Crystal & Symmetry & Functional & Remark & Result \\
\hline
TeO$_2$(100) grown on BaTe(100) & - & r2SCAN+rVV10 & - & ideal work of separation (W$_{sep}$) 0.600 J/m^2; minimum distance across the interface d$_{min}$ 2.63 Å; interfacial dipole -0.0641 eV \\
Cd$_2$Ge$_2$AsP$_3$ & C2 & HSE06 with spin-orbit coupling where it matters, at 300 K & - & density of states effective mass for electrons m$_{de}$ with the HSE06 hybrid functional 0.09 mₑ \\
AlP$_{0.375}$Sb$_{0.625}$/Al$_{0.9375}$Ga$_{0.0625}$P$_{0.25}$Sb$_{0.75}$ interface grown on InP(001) & - & HSE06+SOC & - & conduction band lineup (second layer measured from the first layer) 0.103 eV; valence band lineup (first layer measured from the second layer) -0.207 eV; computed energy gap of the first layer 1.38 eV; computed energy gap of the second layer 1.28 eV \\
PtSb(10-11) grown on TiC(100) & - & r2SCAN+rVV10 & - & ideal work of separation (W$_{sep}$) 2.00 J/m^2; minimum distance across the interface d$_{min}$ 2.01 Å; work function difference (film minus the substrate) 0.366 eV \\
P4/mbm Nb3Si2(100) on R-3m KTbS2(0001) & - & r2SCAN+rVV10 & - & minimum distance across the interface d$_{min}$ 2.77 Å; interfacial dipole 3.65 eV \\
BiOCl/InSe vdW heterojunction & - & HSE06 with r2SCAN's spin-orbit shift & - & computed energy gap of the bottom layer 2.39 eV; computed energy gap of the top layer 3.51 eV \\
nickel containing dissolved tin at 800 kelvin & - & r²SCAN & - & GB segregation free energy -0.728 eV; segregation energy at the most favorable site -1.01 eV; misfit volume ΔV 8.63 Å³ \\
Au(111) on BaF2(110) (fluorite structure) & - & r2SCAN+rVV10 with HSE06 band edges & - & Schottky barrier to the conduction band 5.01 eV \\
Fm-3m TaC(100) on Fm-3m HfN(100) & - & r2SCAN+rVV10 & - & ideal work of separation (W$_{sep}$) 3.95 J/m^2; minimum distance across the interface d$_{min}$ 2.20 Å; work function difference (film minus the substrate) 1.47 eV \\
Al-terminated V$_2$AlC(0001) covered by Cu(111) & - & r2SCAN+rVV10 & - & separation work 3.46 J/m^2; metal–substrate work of adhesion W$_a$ (not exceeding 2σ_metal) 3.46 J/m^2; contact angle 30.0 °; metal–substrate distance 2.15 Å \\
CdPSe$_3$/GeSe vdW heterojunction & - & r2SCAN+rVV10 with HSE06 band edges & - & conduction band lineup (top layer measured from the bottom layer) -0.670 eV \\
interface between W and a-HfSiO$_4$ & - & r²SCAN & a learned potential made the glass & separated-electrode WF 4.21 eV; rigid work of separation 1.94 J/m^2 \\
Pt$_2$PdSi & Cmcm & r²SCAN & - & G 41 GPa; elastic modulus (E) 117 GPa \\
PbWO$_4$(101) covered by CuZn(110) & - & r2SCAN+rVV10 with HSE06 band edges & - & Schottky barrier to the conduction band 2.04 eV \\
Ni$_2$Si(001) grown on Bi$_2$MgO$_6$(101) & - & r2SCAN+rVV10 & - & minimum distance across the interface d$_{min}$ 1.61 Å; interfacial dipole -1.17 eV \\
In$_{0.625}$Ga$_{0.375}$P/In$_{0.875}$Al$_{0.125}$As$_{0.125}$P$_{0.875}$ interface grown on AlP$_{0.4375}$Sb$_{0.5625}$(001) & - & HSE06+SOC & - & conduction band lineup (second layer measured from the first layer) -0.00454 eV; valence band lineup (first layer measured from the second layer) 0.109 eV; computed energy gap of the first layer 1.40 eV; computed energy gap of the second layer 1.50 eV \\